{"compound": "hexagonal VSi2", "space_group": "No. 180", "system": "one S atom captured by the V monovacancy", "method": "r2SCAN+rVV10 on rescaled r2SCAN geometries", "remark": "not checked against measurements", "base-10 logarithm of the number of vacancies per host atom needed to bind half of the sulfur atoms at 100 °C": -50.7, "base-10 logarithm of the number of vacancies per host atom needed to bind half of the sulfur atoms at 400 °C": -28.7, "base-10 logarithm of the number of vacancies per host atom needed to bind half of the sulfur atoms at 800 °C": -18.5}
{"compound": "a-InGaO (In:Ga = 1:2)", "system": "Ga atom (bonded to 4 O; 3.54 Å from the defect) at an O vacancy with one H 2.7 Å away (charge -1; as H on metal; the missing O was bonded to 1 In and 2 Ga; the metals nearest to the vacant site are Ga at 0.8 Å, In at 2.3 Å, Ga at 2.8 Å, Ga at 3.2 Å and Ga at 3.5 Å)", "method": "LAK on r2SCAN geometries", "remark": "such values missed their lab check; a learned potential made the glass; metals trap two of the electrons, and in HSE06 such forms are almost never as stable as charge +1", "⁷¹Ga C_Q [MHz]": 27.1}